monoclinic In2GaAs3 (Cm) by r²SCAN (remark: doubtful: the gap is so narrow that the bands may be inverted) -> hole mass (harmonic mean over directions) 0.047 m_e
triclinic In2ScGaAl4O12 (P1) by PBE (remark: doubtful) -> hole mass (harmonic mean over directions) 4.243 m_e